Formula  Theory  Remark  ΔE_ads from the free atom (negative = exothermic) [eV]
single Ru adatom on one pseudomorphic layer of Al grown on Cu(111)  DFT-PBEsol  the same calculation in r2SCAN+rVV10 missed its lab check on metal adatoms; the adatom is metastable, as it's lower once it enters or rearranges the surface; the adatom is partly embedded, or the surface buckles under it; the added element's arrangement is assumed  -7.015